Calculated properties

We ran r²SCAN on r²SCAN+rVV10 geometries on a surface Co atom (bonded to H and 9 Co; level with the adsorbate-free surface's top heavy atom; one of 2 alike) beside reacted trisilylamine (split into H8NSi3 (on Co) and H (on Co)) on clean Co(0001) surface (adsorbed at a surface density of 1.19 × 10¹⁴ per cm²) (remark: other products may be lower) and found that its ground-state q_Bader(Co) is 0.08 e, its Q_Bader of Co (final state, incl. core-hole charge) is -0.04 e, its on-site spin magnetic moment μs of Co (ground state, no core hole) is 1.84 μ_B and its on-site spin magnetic moment μs of Co (XPS final state, with core hole) is 0.48 μ_B.
When a surface Co atom (bonded to 7 Si, and to C of the adsorbate; 0.3 Å below the adsorbate-free surface's top heavy atom) beside reacted W(CO)6 (split into C5O5W (on Co and Si) and CO (on Co)) on pristine CoSi2(111) terminated by a complete Si–Co–Si triple layer (adsorbed at a surface density of 0.91 × 10¹⁴ per cm²) is calculated with r²SCAN on r²SCAN+rVV10 geometries (remark: other products may be lower), the ground-state q_Bader(Co) is -0.62 e and the Q_Bader of Co (final state, incl. core-hole charge) is -0.45 e.